[G0W0 from r2SCAN + r2SCAN relaxation energies] Dy2O3 [Ia-3], interstitial C (remark: a lower state may be missing; the host's gap may be too narrow; not converged with the cell's size; not checked against measurements; 4f levels left out): double donor level (+2/+1) above E_v = 3.27 eV, double acceptor level (−1/−2) above E_v = 4.78 eV